CAM-B3LYP gives Ga₂GeTe [I4̄2d] (+3% equibiaxial strain in (001)) a calculated Eg^dir of 2.690 eV, a total energy per atom referenced to zero strain of 13.93 meV per atom and a mean in-plane stress σ∥ (positive = tensile) of 2.674 GPa.